Computed values

* adsorbate-free Mo(110), reaction WF5* → WF4* + F* (further dissociation; following WF6 → WF5* + F*; the grafted W is bonded to four Mo of the surface), slab model with a 1.12 nm² lateral cell: r²SCAN+rVV10 (remark: not checked against measurements) reaction energy -0.63 eV
* partially F-substituted Si(100)-(2×1) with one OH and one H per dimer and all OH on the same side of the row, 3.4 OH nm⁻² exchanged for F, removal of one surface atom as SiF4(g), periodic surface cell, 1.18 nm² in area: r²SCAN+rVV10 (remark: not checked against measurements; an upper bound) removal energy (at the easiest site found, with any ligands taken from the surface) 5.02 eV
* non-crystalline In–Ga–Zn oxide with [In]:[Ga]:[Zn] = 5:1:3, Ga atom (bonded to 5 O at 1.84 to 2.06 Å), non-defective cell, melt-quench realization 3: DFT-r2SCAN (remark: such values missed their lab check; a learned potential made the glass) quadrupole coupling C_Q of ⁷¹Ga -14.3 MHz, field-gradient asymmetry η 0.72
* gas-phase reaction PCl2(NHtBu) → PCl2 + NHtBu: r²SCAN-D4//PBE0-D3(BJ) (remark: not checked against measurements) bond dissociation enthalpy at 298 K 296.2 kJ/mol